compound	theory	bulk modulus K [GPa]
half-Heusler NiZnSb	r2SCAN	112